Computed values

compound, case, functional, remark, result
anatase TiO2 supercell of 16 formula units with 2 Al and 1 Mo substituting for Ti, "lowest arrangement found, stress-free, space group P-4m2", r2SCAN+rVV10, not checked against measurements, relative contribution of O orbitals to the VB edge 0.96; normalised weight w_Ti at the conduction band edge 0.92
"TiO2:Ga,Ta (rutile, 3 Ga_Ti + 3 Ta_Ti in 8 f.u.)", "one quasi-random cell, stress-free, space group Imm2", r2SCAN+rVV10, not checked against measurements, relative contribution of O orbitals to the VB edge 0.99; normalised weight w_Ti at the conduction band edge 0.63; normalised weight w_Ta at the conduction band edge 0.18; normalised weight w_Ga at the conduction band edge 0.12; normalised weight w_O at the conduction band edge 0.07
Sc-doped SrTiO3 perovskite with 1 Sc on Ti sites and 1 interstitial hydrogen per 4 f.u., "lowest arrangement found, stress-free, space group P1", r2SCAN+rVV10, not checked against measurements, relative contribution of O orbitals to the VB edge 0.96; normalised weight w_Ti at the conduction band edge 0.95
rutile TiO2–SnO2 with (100) superlattice ordering, "1 and 1 cation planes in turn, stress-free, space group Cmm2", r2SCAN+rVV10, not checked against measurements, relative contribution of O orbitals to the VB edge 1; normalised weight w_Ti at the conduction band edge 0.73; normalised weight w_Sn at the conduction band edge 0.14; normalised weight w_O at the conduction band edge 0.13
RP Sr3Zr2O7, "stress-free, space group Cmc21", r2SCAN+rVV10, not checked against measurements, relative contribution of O orbitals to the VB edge 0.95; normalised weight w_Zr at the conduction band edge 0.86; normalised weight w_Sr at the conduction band edge 0.09; normalised weight w_O at the conduction band edge 0.05
rutile TiO2–ZrO2 with (100) superlattice ordering, "2 and 1 cation planes in turn, stress-free, space group Pnn2", r2SCAN+rVV10, not checked against measurements; the rutile cell can't hold a distortion that may lower it, relative contribution of O orbitals to the VB edge 0.99; normalised weight w_Ti at the conduction band edge 0.90; normalised weight w_O at the conduction band edge 0.05; normalised weight w_Zr at the conduction band edge 0.05
perovskite SrTiO3:Ca (4 Ca_Sr per 8 f.u.), "one quasi-random cell, (001) film clamped to the lattice of SrVO3, space group Pm", r2SCAN+rVV10, not checked against measurements; for one orientation of the dopants, relative contribution of O orbitals to the VB edge 0.97; normalised weight w_Ti at the conduction band edge 0.94
rutile TiO2 with 1 Be for Ti and 1 W for Ti in 8 formula units, "lowest arrangement found, stress-free, space group P1", r2SCAN+rVV10, not checked against measurements; the rutile cell is partly reconstructed, relative contribution of O orbitals to the VB edge 0.97; normalised weight w_Ti at the conduction band edge 0.71; normalised weight w_W at the conduction band edge 0.22; normalised weight w_O at the conduction band edge 0.07